Calculated properties

| crystal | space group | system | functional | surface energy [J/m2] |
|---|---|---|---|---|
| Hf$_2$ZnC | #166 | (11$\bar{2}$0) facet, 9.7 Å film | PET-MAD-S 1.6 (machine-learned potential) | 2.40 |